First-principles data

crystal & symmetry & method & binding energy of a hydrogen-like donor [meV] & orbital radius of a hydrogen-like donor [Å] & static permittivity that screens a point charge \\
\hline
ZnSiAsP & I212121, orthorhombic & r²SCAN & 37.5 & 16.0 & 11.9 \\
Ba2Sr2Bi2S & I4/mmm, tetragonal & r2SCAN+rVV10 & 5.6 & 40.5 & 32.1 \\
S & P3221 & r2SCAN+rVV10 & 427.7 & 3.18 & 5.3 \\
MgZrN2 & I41/amd & LDA & 2.1 & 69.4 & 47.6 \\
alpha-tin monoselenide & Pnma, orthorhombic & r2SCAN+rVV10 & 4.0 & 58.9 & 30.2 \\
Cu2ZnGeSe2S2 & Pmn21, orthorhombic & r²SCAN & 15.2 & 43.5 & 10.9 \\
LiGe3P3 & Pmc21 & r²SCAN & 22.8 & 21.3 & 14.7 \\
Tm2Be2GeO7 & P-421m, tetragonal & r²SCAN & 57.4 & 10.0 & 12.8 \\
Na3BN2 & P21/c, monoclinic & r²SCAN & 170.0 & 6.2 & 7.2 \\
Mg2CdZn2S5 & I-4m2 & r²SCAN & 58.6 & 15.9 & 7.7 \\
ZnTe & F-43m & r2SCAN+rVV10 & 15.1 & 46.4 & 10.3 \\
Mg2TeSe & R3m, rhombohedral & r2SCAN+rVV10 & 65.9 & 15.5 & 7.1 \\
Cd5Se4S & I-4m2, tetragonal & r²SCAN & 15.4 & 46.9 & 9.9 \\
SrWN3 & P1, triclinic & r²SCAN & 127.6 & 3.37 & 16.3 \\
Zn5SeS4 & I-4, tetragonal & r²SCAN & 34.8 & 23.6 & 8.7 \\
Be2GeSiN4 & I-4 & r²SCAN & 80.9 & 10.1 & 8.8 \\
Hg2BeTe3 & Cmc21 & r2SCAN+rVV10 & 4.2 & 107.1 & 15.9 \\
AgZn2InTe4 & I-42m, tetragonal & r2SCAN+rVV10 & 10.4 & 61.7 & 11.2 \\
Rb2TeSe4 & C2/m, monoclinic & r2SCAN+rVV10 & 84.2 & 6.03 & 13.3 \\
Ag2Ga2TeS3 & C2, monoclinic & r²SCAN & 21.7 & 32.8 & 10.1 \\
AlSiSe3 & P-31m, trigonal & r2SCAN+rVV10 & 26.8 & 26.8 & 10.2 \\
InSiSe3 & R-3, rhombohedral & r²SCAN & 21.4 & 30.1 & 11.4 \\
chalcopyrite AgInS2 & I-42d & r²SCAN & 20.6 & 36.0 & 9.7 \\
BaNd2O4 & Pnma & r²SCAN & 31.6 & 9.7 & 23.0 \\
cesium antimony chloride & Pnma, orthorhombic & r2SCAN+rVV10 & 101.88 & 6.6 & 12.1 \\
In3GaO6 & Ia-3 & r²SCAN & 26.6 & 24.1 & 11.2 \\
Ge3As2P & C2/m & r²SCAN & 52.8 & 12.4 & 10.9 \\
silver sulphide & Cmcm, orthorhombic & r²SCAN & 31.9 & 18.6 & 12.1 \\
Mg4ZnSe5 & R3m, rhombohedral & r2SCAN+rVV10 & 59.3 & 16.8 & 7.2 \\
Hg2CdZnS4 & I-42m, tetragonal & r²SCAN & 6.0 & 78.7 & 15.2 \\
chalcopyrite BeSnAs2 & I-42d & r2SCAN+rVV10 & 27.5 & 19.3 & 13.2 \\
olivine cadmium orthogermanate & - & r²SCAN & 51.6 & 15.3 & 9.1 \\